Formula & Space group & Method & Remark & Enthalpy of formation [eV atom⁻¹] \\
\hline
Li$_2$BaBiP & I4mm & DFT-r2SCAN & - & -0.85 \\
MnCo$_2$Pb & Fm$\bar{3}$m & revTPSS & doubtful: it includes the strain energy of another functional's geometry & 0.18 \\
BaAlBO$_3$F$_2$ & P6$_3$/m & DFT-HSE06 & doubtful: it includes the strain energy of another functional's geometry & -3.31 \\
Nb$_4$ZnC$_2$S & P$\bar{6}$m2 & r2SCAN+SOC & - & -0.72 \\
In$_3$AlP$_2$N$_2$ & Pmm2 & DFT-PBEsol & - & -0.15 \\
CuMn$_2$SnO$_6$ & R3 & DFT-PBEsol & - & -1.41 \\
BaAg2Ga & R-3m & AM05 & - & -0.26 \\
Cu2HfAs2 & P-3m1 & SG4 & - & -0.43 \\
In2Ga5P3Sb4 & R3m & PET-OMat-S (machine-learned potential) & - & -0.18 \\
Al2B3As3Sb2 & Imm2 & optB88-vdW & doubtful: it includes the strain energy of another functional's geometry & 0.15 \\
InAl$_4$Sb$_3$As$_2$ & R3m & optB88-vdW & doubtful: it includes the strain energy of another functional's geometry & -0.28 \\
BNbO$_4$ & F$\bar{4}$3m & MS2 & - & -2.50 \\
Na$_2$TlBiI$_3$Br$_3$ & P1 & PET-OMat-S (machine-learned potential) & - & -1.09 \\
HfSSe & P2$_1$/m & RPA@r2SCAN & - & -1.66 \\
Ti3AlC & Pm-3m & DFT (LDA) & - & -0.64 \\
FrLiHgS$_2$ & I$\bar{4}$m2 & PET-MAD-S 1.6+D3(BJ) (machine-learned potential) & - & -1.08 \\